DFT results

Compound; Space group; System; Functional; Remark; Formation energy with Fermi level in mid gap [eV]
BaMgO2; Cmcm; O vacancy, site 4a at 0 0 0, in the growth that favours it most; r2SCAN with HSE06 band edges; further charges may be stable; 0.01
Hg3TeS2; Cc; Te vacancy, in the growth that favours it most; r2SCAN+rVV10 with HSE06 band edges; further charges may be stable; 0.20
yttrium gallium garnet; Ia-3d; native O interstitial, defect formation energy minimized over growth conditions; r2SCAN with HSE06 band edges; further charges may be stable; 3.14
K2Pb(SO4)2; R-3m; Cl on O's site, site 6c at 0 0 0.33, in the growth that favours it most; r2SCAN with HSE06 band edges; further charges may be stable; 2.04
defect chalcopyrite zinc aluminum selenide; -; Mg-for-Al substitution, 2b lattice site, (x, y, z) = (0, 0, 0.5), growth limit where this defect forms most easily; r2SCAN with HSE06 band edges; further charges may be stable; 0.25
LaPS; Pnma; As-for-S substitution, 4c site at fractional coordinates (0.01, 0.25, 0.31), growth optimized for forming this defect; r2SCAN with HSE06 band edges; -; 1.15
Mg2Ti3O8; P63mc; interstitial O, in the growth that favours it most; r2SCAN with HSE06 band edges; -; 2.76
Ba₂MgAs₂; Cmc2₁; antisite Ba on the Mg sublattice, defect formation energy minimized over growth conditions; r2SCAN+rVV10 with HSE06 band edges; -; 1.13
beta-potassium borohydride; -; Ge-for-B substitution, host decomposition products as atomic reservoirs; r2SCAN with HSE06 band edges; -; 2.45
cesium oxalate; P2₁/c; H interstitial, defect formation energy minimized over growth conditions; r2SCAN with HSE06 band edges; -; 2.15
Mg₂P₂Se₆; R-3; Cl-for-Se substitution, defect formation energy minimized over growth conditions; r2SCAN+rVV10 with HSE06 band edges; -; 1.24
indium(III) selenide; Imm2; As-for-Se substitution, 4d (0, 0.35, 0.21), growth limit minimizing the defect's ΔHf; r2SCAN+rVV10 with HSE06 band edges; -; 0.66